Computed values

AuFe3 in Pm-3n by r²SCAN -> maximum atomic magnetic moment μ_max 3.06 Bohr magnetons, magnetization 1.91 T, absolute value of the spin polarization at E_F 33 %, ferromagnetic stabilization energy relative to the lowest competing magnetic order 203 meV per magnetic atom